Computed values

ordered MgCuAs0.5P0.5 (space group No. 74)
functional: HSE
energy of mixing from MgCuAs and MgCuP in the P4/nmm structure: 5.382 meV/atom